Simulation summary

According to HSE06, a slab model of the (112̄0) surface of Al₂LaY₄ (thickness ≈ 8 Å, indices referred to the ordered cell, Ga substituted for the outermost Al) has a DOS within ~0.2 eV of E_F of 0.862 states/eV per atom.

At the rev-vdW-DF2 level, In₄N₈Sc₃Y in R3m, rhombohedral (remark: doubtful: it includes the strain energy of another functional's geometry) shows a heat of formation of -0.94 eV atom⁻¹.

At the r2SCAN level, N substituting for P in Sc2PAs in R-3m (1 in 13) shows a lattice parameter along the a axis of 3.793 angstrom, a c lattice constant of 18.61 angstrom, a doped-site bond distance d_avg, averaged over the 6 nearest neighbours of 2.455 angstrom and a relative change in mean atomic volume of -1.639 %.

At the PBEsol level, the (0 1 0) face of Fe₄MnNi in Amm2, orthorhombic (7.1 Å thick film) shows a mean nearest-neighbour (NN) spacing of 2.358 angstrom, a height difference between the highest and lowest nuclei in the film of 5.973 angstrom and a minimum atomic pair distance r_min of 2.253 angstrom.

According to EV93, a slab model of the (0001) surface of rhodium (~13 Å thick, outermost Rh replaced by Ru) has a calculated band-gap energy of 0.00 eV.

At the r2SCAN level, the (0 1 0) face of Ga₂HfTi₃ in Pmc2₁, orthorhombic (8.3 Å thick film) shows a workfunction of 4.28 eV.

According to PBEsol+DMFT, a neutral iron antisite on the sulfur site in FeNaO₈S₂ in C2/m, monoclinic (36-site supercell) (remark: not the ground state) has a long-time d-shell moment in the paramagnet (maximum over sites) of 4.676 Bohr magnetons and a largest instantaneous d-shell moment m_inst of 4.709 Bohr magnetons.

According to HSE06, a neutral boron monovacancy in BIr₆Ti₂ in P4/mmm, tetragonal (36-atom simulation cell, with respect to the elemental phases) (remark: doubtful: it includes the strain energy of another functional's geometry) has an E_form of -0.78 eV.